* Pb6 S1 Se2 Te3 in Cm: r2SCAN average distance from Se to its 6 nearest neighbors 3.117 Å, average distance from S to its 6 nearest neighbors 3.034 Å